First-principles data

With r2SCAN+rVV10, we obtain for a surface Ti atom (bonded to 11 Ti, and to Mo and Cl of the adsorbate; 0.3 Å below the adsorbate-free surface's top heavy atom) beside the adsorbed product of the step MoCl5 → MoCl4* + Cl* on clean Ti(0001) surface (coverage 0.84 per nm²) (remark: the product may have lower forms) a smallest bond length d(Ti–Ti) of 2.64 angstrom, a largest bonded Ti–Ti distance of 3.80 angstrom, a Ti(surface)-Mo(adsorbate) bond distance of 2.39 angstrom and a Ti(surface)-Cl(adsorbate) bond distance of 2.63 angstrom.